Crystal; Symmetry; Method; Remark; Mixing energy relative to Ag and Pd in the Fm-3m structure [meV atom⁻¹]
AgPd3; #221; DFT (PBE); doubtful; -17.88